Crystal, Symmetry, System, Theory, Voronoi atomic spin population ρ [electrons]
4H-SiC, P63mc, "Al on Si's site next to vanadium (V, which isn't a vacancy) on Si's site, 4H polytype, charge -1, spin 1/2, on the hexagonal site of Si and the quasi-cubic site of Si, about Cs symmetry, nucleus: Si with 4 C at 1.84 to 1.90 Å, 3.11 Å from the atom with the most spin, mean of 2 alike", DD-PBE0 on HSE06 geometries, 0.007